DFT results

rev-vdW-DF2 run on β-Si3N4(0001) with 6.0 NH2 and 6.0 NH per nm², band of the antisymmetric Mo-F stretch of F bonded to Mo (mixed with the wag of NH2 bonded to Si; motion of the slab's own bonds; 5 modes per cell) at the reacting site before the step N-MoF5* + NH3 → N-MoF4(NH2)* + HF (earlier: MoF6 binds at N-H and loses F as HF; one surface proton had also moved), 1.5 nm² cell finished: bond length averaged over the stretching bonds = 1.912 Å
PBEsol + Boltzmann transport with a constant relaxation time run on B20 CoSi, r2SCAN-relaxed structure (remark: the same calculation in r2SCAN missed its lab check on Hall coefficients for a constant mean free path; may not be converged) finished: normal Hall coefficient at 295 K (low field, negative for n-type conduction) = -72.2 ×10⁻¹⁰ m³/C
CCSD(T)//PBE0-D3(BJ) run on gas-phase reaction BCl2(OiPr) → BCl2(OH) + propene (remark: not checked against measurements) finished: single-step enthalpy barrier at 298 K = 237.0 kJ/mol
ωB97M-V//ωB97X-D3(BJ) run on gas-phase dissociative electron attachment e⁻ + Htfac → CF3C(OH)CHCO + CH3⁻, parent molecule: trifluoroacetylacetone (enol) (remark: not checked against measurements) finished: thermochemical threshold Eth(0 K) = 3.83 eV